DFT results

According to r2SCAN+rVV10, rhombohedral Gd1 I6 K1 Na2 (R3) has a shear modulus of elasticity of 5 GPa and a Young's modulus of 15 GPa.
At the DFT (r2SCAN) level, monoclinic GaAlO3 shows a shear modulus of elasticity of 96 GPa and a Young's modulus of 246 GPa.
According to DFT (r2SCAN), tetragonal Ge1 Te1 Zr1 (P4/nmm) has a shear modulus of elasticity of 34 GPa and a Young's modulus of 80 GPa.
At the DFT (r2SCAN) level, Ir3Ag7 (Cmmm) shows a shear modulus of elasticity of 32 GPa and a Young's modulus of 90 GPa.
According to DFT (r2SCAN), monoclinic Al4 Ba6 O15 Tb2 (P2/c) has a shear modulus of elasticity of 59 GPa and a Young's modulus of 149 GPa.
At the DFT (r2SCAN) level, Ca3Ni7B2 (R-3m) shows a shear modulus of elasticity of 59 GPa and a Young's modulus of 151 GPa.
At the DFT (r2SCAN) level, monoclinic As2 O1 Zr6 (C2/m) shows a shear modulus of elasticity of 67 GPa and a Young's modulus of 174 GPa.
According to DFT (r2SCAN), monoclinic Cl8 Cs2 Sr3 (C2/m) has a shear modulus of elasticity of 4 GPa and a Young's modulus of 12 GPa.
At the DFT (r2SCAN) level, rhombohedral Cu1 Ni2 Si4 (R-3m) shows a shear modulus of elasticity of 67 GPa and a Young's modulus of 174 GPa.
According to DFT (r2SCAN), cubic Ga2 Nd3 Ni6 (Im-3m) has a shear modulus of elasticity of 45 GPa and a Young's modulus of 116 GPa.
According to r2SCAN+rVV10, Hg2Cd3TeSe4 (Imm2) has a shear modulus of elasticity of 14 GPa and a Young's modulus of 37 GPa.
According to r2SCAN+rVV10, rhombohedral Lu4 O9 Sr3 (R3) has a shear modulus of elasticity of 58 GPa and a Young's modulus of 150 GPa.